Simulation summary

Q: What does r2SCAN meta-GGA give for tetragonal Ta2WAu (P4/nmm)?
A: The density is 17.95 g/cm³, the energy above competing phases is 18 meV/atom, the cohesive energy is 6.96 eV/atom and the states at Fermi level is 0.52 per eV per atom.

Task: estimate the r2SCAN meta-GGA result for monoclinic CuVMoO5(TeO3) (P21/c).
Answer: density 4.10 g/cm³, energy above competing phases 55 meV/atom and cohesive energy 4.97 eV/atom

Task: estimate the r²SCAN+rVV10 result for skutterudite Sn3Ir2Te3.
Answer: density 9.08 g/cm³, energy above competing phases -74 meV/atom and cohesive energy 4.59 eV/atom

Q: What does r²SCAN+D4 give for ZnSiO2(OH)2 (P2/c)?
A: The density is 3.34 g/cm³.

Q: What does r²SCAN+rVV10 give for Ac3AgS2 (P4/nmm)?
A: The density is 7.74 g/cm³, the cohesive energy is 4.97 eV/atom and the states at Fermi level is 0.614 per eV per atom.

Task: estimate the r2SCAN meta-GGA result for tetragonal IrCu3 (I4/mmm).
Answer: density 12.95 g/cm³, cohesive energy 4.56 eV/atom and states at Fermi level 0.66 per eV per atom

Task: estimate the r²SCAN+rVV10 result for Pb6S5 (C2/m).
Answer: density 7.76 g/cm³, energy above competing phases 100 meV/atom, cohesive energy 3.58 eV/atom and states at Fermi level 0.05 per eV per atom

Task: estimate the r2SCAN meta-GGA result for Pd2PtB (C2221).
Answer: density 12.96 g/cm³, energy above competing phases 5 meV/atom, cohesive energy 5.28 eV/atom and states at Fermi level 0.33 per eV per atom

Task: estimate the r2SCAN meta-GGA result for olivine-type calcium thiosilicate.
Answer: density 2.27 g/cm³, energy above competing phases -41 meV/atom and cohesive energy 4.71 eV/atom

Task: estimate the DFT (PBEsol) result for hexagonal Rh6GeAs3 (P-6m2).
Answer: density 9.44 g/cm³, energy above competing phases 51 meV/atom and states at Fermi level 0.39 per eV per atom

Q: What does r2SCAN meta-GGA give for tetragonal Ca2Mg9Rh4 (I4/mmm)?
A: The density is 4.11 g/cm³, the energy above competing phases is 40 meV/atom, the cohesive energy is 3.10 eV/atom and the states at Fermi level is 0.44 per eV per atom.

Task: estimate the r2SCAN meta-GGA result for monoclinic Ca4Zr3W4C8 (C2/m).
Answer: density 7.03 g/cm³, cohesive energy 6.44 eV/atom and states at Fermi level 0.395 per eV per atom

Q: What does r2SCAN meta-GGA give for monoclinic Lu5Cu4Zr10N20 (C2/m)?
A: The density is 7.29 g/cm³, the energy above competing phases is 66 meV/atom, the cohesive energy is 6.41 eV/atom and the states at Fermi level is 0.28 per eV per atom.

Task: estimate the DFT-LDA result for WReAl2Ge2 (P4mm).
Answer: density 11.09 g/cm³, energy above competing phases 30 meV/atom and states at Fermi level 0.26 per eV per atom

Q: What does r²SCAN+rVV10 give for SrLa2Bi3 (P-3m1)?
A: The density is 7.36 g/cm³, the energy above competing phases is 77 meV/atom, the cohesive energy is 4.14 eV/atom and the states at Fermi level is 0.64 per eV per atom.

Q: What does r2SCAN meta-GGA give for Y3Ge7 (Cmmm)?
A: The density is 6.22 g/cm³, the cohesive energy is 4.48 eV/atom and the states at Fermi level is 0.289 per eV per atom.

Task: estimate the r²SCAN+rVV10 result for Cd7I12 (P2/m).
Answer: density 5.29 g/cm³, energy above competing phases 26 meV/atom and cohesive energy 2.05 eV/atom

Task: estimate the r²SCAN+D4 result for monoclinic BiTa3Te5 (Cm).
Answer: density 9.51 g/cm³, energy above competing phases 84 meV/atom and states at Fermi level 0.36 per eV per atom

Q: What does r²SCAN+rVV10 give for orthorhombic As4SeS2 (Pnma)?
A: The density is 3.91 g/cm³, the energy above competing phases is 20 meV/atom and the cohesive energy is 3.12 eV/atom.

Q: What does r2SCAN meta-GGA give for rhombohedral BaSr3N2Br2 (R-3m)?
A: The density is 4.71 g/cm³, the energy above competing phases is 26 meV/atom and the cohesive energy is 3.93 eV/atom.

Q: What does r2SCAN meta-GGA give for hexagonal Y7ThB16 (P6/mmm)?
A: The density is 5.74 g/cm³, the energy above competing phases is 31 meV/atom, the cohesive energy is 6.17 eV/atom and the states at Fermi level is 0.33 per eV per atom.

Task: estimate the r2SCAN meta-GGA result for anti-CdI2-type dititanium monoxide.
Answer: density 5.11 g/cm³, energy above competing phases 6 meV/atom, cohesive energy 6.05 eV/atom and states at Fermi level 0.31 per eV per atom
In experiments on Ti2O (P-3m1), the density is 5 g/cm³ (hexagonal, X-ray density).

Task: estimate the r2SCAN meta-GGA result for cubic ScCu4Cd (F-43m).
Answer: density 8.00 g/cm³, energy above competing phases -61 meV/atom, cohesive energy 3.68 eV/atom and states at Fermi level 0.48 per eV per atom

Task: estimate the r2SCAN meta-GGA result for Na3Li(C2O4)2 (P1).
Answer: density 2.34 g/cm³, energy above competing phases 43 meV/atom and cohesive energy 5.28 eV/atom

Q: What does r²SCAN+U give for monoclinic strontium cobalt tungstate?
A: The density is 6.83 g/cm³ and the energy above competing phases is -39 meV/atom.

Q: What does r2SCAN meta-GGA give for triclinic aluminum trifluoride (P-1)?
A: The density is 3.10 g/cm³ and the cohesive energy is 5.36 eV/atom.
Experimentally, AlF3 (R-3c) has a density of 3.07 g/cm³ (288 to 298 K) and a cohesive energy of 2067.5 kJ/mol (298 K, standard enthalpy of atomisation).

Q: What does optB88-vdW give for CdInI3 (Pmma)?
A: The density is 5.07 g/cm³ and the energy above competing phases is 37 meV/atom.

Task: estimate the r2SCAN meta-GGA result for rhombohedral Sc4TaC3SBr (R3m).
Answer: density 5.71 g/cm³, energy above competing phases 23 meV/atom, cohesive energy 6.37 eV/atom and states at Fermi level 0.31 per eV per atom

Task: estimate the DFT (PBEsol) result for W5Re2C7 (Amm2).
Answer: density 16.09 g/cm³, energy above competing phases 22 meV/atom and states at Fermi level 0.19 per eV per atom

Q: What does r2SCAN meta-GGA give for cubic Ni16CuGa15 (Fm-3m)?
A: The density is 8.97 g/cm³, the energy above competing phases is 34 meV/atom, the cohesive energy is 4.13 eV/atom and the states at Fermi level is 0.43 per eV per atom.

Q: What does r²SCAN+U give for monoclinic CaLaCe2Al3SiO12 (C2/c)?
A: The density is 6.04 g/cm³ and the energy above competing phases is 47 meV/atom.

Q: What does r²SCAN+rVV10 give for tetragonal Li2Ag4Ca3Mg3F18 (P4/mmm)?
A: The density is 4.53 g/cm³, the energy above competing phases is 31 meV/atom and the cohesive energy is 4.63 eV/atom.